Mo4S3Te5 (No. 8) (-2.4% uniaxial strain along [010]) was studied in rVV10, where its harmonic mean of the directional hole effective masses equals 1.403 m_0, its strain energy Es equals 6.058 meV per atom and its uniaxial stress σ (positive in tension) equals -3.466 GPa.
Within DFT-PBE, Cr2MnB (No. 62) is found to have a magnetic moment of 0.00 μ_B/atom.
InGaAsSb (Pmm2) (+1.2% uniaxial strain along [100]) was studied in PET-OMAD-S (machine-learned potential), where its volume per atom equals 28.5 A^3/atom.
Within PET-OMAD-S+D3(BJ) (machine-learned potential), BaMg2Bi2 (No. 164) (-3% biaxial strain in the (0001) plane) (remark: without LO-TO splitting) is found to have a top zone-centre optical mode of 238 cm-1.
Within DFT-PBEsol, CdHgS2 (No. 115) (+2% uniaxial strain along [110], other dimensions held) (remark: without LO-TO splitting) is found to have a top zone-centre optical mode of 270 cm-1.
Within DFT-PBE, CrW (No. 65) is found to have an average DOS within approximately ±0.2 eV of the Fermi level of 0.697 states/eV per atom, an avg. Fermi velocity vF of 5.205 10⁵ m/s, a polycrystalline shear modulus in the Voigt-Reuss-Hill approximation of 130.5 GPa, a VRH Young's modulus of 337.8 GPa, an isotropic Poisson ratio (VRH) of 0.294 and a speed of sound (longitudinal, polycrystalline) of 5.673 km s⁻¹.
CuTaTe3 (No. 38) was studied in DFT-r2SCAN, where its average DOS within approximately ±0.2 eV of the Fermi level equals 0.559 states/eV per atom.
In2PSb (No. 123) was studied in DFT-PBEsol, where its B0 equals 67 GPa.
Within PBE+D3, Al3InAs4 (No. 215) (+1% uniaxial strain along [110]) is found to have a strain energy Es of 0.673 meV per atom and a uniaxial stress σ (positive in tension) of 0.929 GPa.
K2TaCl6 (Fm-3m) was studied in DFT-PBE, where its average DOS within approximately ±0.2 eV of the Fermi level equals 0.801 states/eV per atom.
Within PBE+D3(BJ), InB3N3P (Pmm2) is found to have a D_calc of 3.605 g/cc, an average nearest-neighbor distance of 1.586 Å, a cell parameter a of 2.857 Å, a cell length b of 6.710 Å, a lattice parameter c of 5.292 Å and an average nearest-neighbor distance at the 3-coordinate In site of 1.960 Å.
Within DFT-PBEsol, Sc2ZnSnO6 (P-6m2) is found to have a cell parameter a of 3.490 Å, a lattice parameter c of 11.42 Å, a D_calc of 5.101 g/cc and an average nearest-neighbor distance of 2.014 Å.
MoTaW2 (No. 35) was studied in PET-OMat-S (machine-learned potential), where its ΔEf equals -0.06 eV per atom.
SnSiC2 (No. 156) (+2.4% biaxial strain in the (0001) plane, other dimensions held) was studied in MACE-MPA-0 (machine-learned potential), where its strain energy Es equals 17.69 meV per atom and its half-trace of the in-plane stress tensor (compression negative) equals 8.312 GPa.
Hf2CN (No. 227) was studied in DFT-PBEsol, where its volume per atom equals 11.8 A^3/atom.
body-centered cubic Sn (at 0.5 GPa) was studied in DFT-PBE (remark: doubtful), where its relative enthalpy ΔH vs. the Pm-3m polymorph equals -32.47 meV per atom.
InGaTe2 (I222) (at 1 GPa) was studied in DFT-r2SCAN (remark: doubtful: the gap is so narrow that the bands may be crossed or inverted), where its calculated minimum direct energy gap equals 0.169 eV.
Within MACE-MPA-0 (machine-learned potential), TiMo2SnS8 (No. 12) is found to have a ΔEf of -0.67 eV per atom.
Ba3Ti2SnO9 (No. 35) (+1.2% uniaxial strain along [010]) was studied in DFT-r2SCAN, where its cell parameter a equals 5.687 Å, its cell length b equals 17.30 Å, its lattice parameter c equals 4.102 Å, its D_calc equals 6.340 g/cc, its average nearest-neighbor distance equals 2.125 Å and its shortest O nearest-neighbour distance equals 1.837 Å.
Within DFT-PBEsol, BiAlPAs (No. 25) (at 2 GPa) is found to have a cell parameter a of 3.986 Å, a cell length b of 4.215 Å, a lattice parameter c of 6.244 Å, a D_calc of 5.411 g/cc, an average nearest-neighbor distance of 2.471 Å and a shortest P nearest-neighbour distance of 2.345 Å.
Within r2SCAN+rVV10, Bi2Sb2Se3STe2 (No. 8) (remark: doubtful: it includes the strain energy of another functional's geometry) is found to have a relative energy vs. Pm ordering of -1.901 meV per atom.
Within HSE03, CuPt-ordered GaAlAs2 (-1.5% uniaxial strain along [0001]) is found to have a calculated E_gap of 1.56 eV.
Within DFT-r2SCAN, L12 FeNi3 (No. 221) is found to have a DOS at the Fermi level of 0.626 states/eV per atom, an avg. Fermi velocity vF of 3.904 10⁵ m/s, a spin polarization around the Fermi energy of -56.15 % and a largest on-site spin moment of 3.189 μB. When it is measured, the ordered moment is 2.99 μB (Cu3Au type, for Fe, ordered state).
Mg2Zn2SeTe3 (No. 6) was studied in PBE+D3, where its electron band mass equals 0.11 m_0.